| formula | symmetry | case | theory | remark | result |
|---|---|---|---|---|---|
| TiC | Fm-3m | Ag(C) center | optB86b-vdW on r2SCAN geometries | not checked against measurements | solution energy of Ag relative to bulk Ag and diamond 5.09 eV |
| initially bare Si0.5Ge0.5(100), with buckled dimers (p(2×2)), after adsorbing 4.9 Br per nm² | - | removal of one surface atom as SiBr(g), cell area 1.23 nm² | r2SCAN+rVV10 | not checked against measurements; an upper bound; one random arrangement of the alloy | removal energy at the easiest site found, with any ligands taken from the surface 4.95 eV |
| polar orthorhombic (Pca21) Hf0.5Zr0.5O2 with Sc on 6.25% of the cation sites and compensating vacancies on 1.56% of the O sites | - | clamped to the polar phase's (001) plane at +3% biaxial strain, in its own lowest orientation, one quasi-random Hf15Zr15Sc2O63 cell | HSE06 on r2SCAN+rVV10 geometries | not checked against measurements | relative energy (polar Pca2_1 film = 0) -23.6 meV per formula unit |
| hexagonal GaN | - | Se(N) center | r2SCAN | - | nearest-neighbour Se–Ga distance, charge state +1 2.29 angstrom; Δr(Se) from the lattice site, q = +1 0.06 angstrom |
| bare α-Al2O3(0001) | - | ordered monolayer of the thiol C6H6S (R-SH → RS* + H*, R = phenyl, H* on a surface anion), 5.11 molecules per nm², 2 per cell | rev-vdW-DF2 | not checked against measurements | reaction energy per molecule relative to the uncoated surface and gas-phase molecules (negative = favorable) -1.51 eV; reaction energy per unit area relative to the uncoated surface and gas-phase molecules (negative = favorable) -7.7 eV/nm² |
| underdense amorphous InGaZnO4 of density 5.24 g/cm³ | - | Ga atom (bonded to 4 O; 3.71 Å from the defect) at interstitial H (charge -1; as H on metal; nearest metals In at 1.7 Å, Ga at 3.1 Å, Ga at 3.5 Å, Zn at 3.7 Å and Ga at 3.7 Å) | LAK on r2SCAN geometries | such values missed their lab check; a learned potential made the glass; usually not the lowest form at this charge; the sign means little, as η is near 1 | C_Q(⁷¹Ga) 28.9 MHz |
| amorphous 1:3:6 indium-gallium-zinc oxide | - | 13 non-hydroxyl O atoms (those within 4 Å of the defect) at interstitial H (charge -1; as a hydroxyl; nearest metals Zn at 2.4 Å, Zn at 2.4 Å, Zn at 2.6 Å, Ga at 2.7 Å and Ga at 2.8 Å) | r2SCAN | not checked against measurements; a learned potential made the glass; metals trap two of the electrons, and in HSE06 such forms are almost never as stable as charge +1; includes a lasting rearrangement of the glass; without the cell's charged background, about 0.2 eV higher per unit of positive charge | mean initial-state O 1s core-level shift (CLS) in binding energy vs. the same atoms without the defect -0.13 eV |
| NiSi (212) twin boundary (MnP type) | - | - | r2SCAN | not checked against measurements | grain-boundary energy γ_GB 1.062 J/m²; excess volume per unit interface area 0.22 angstrom |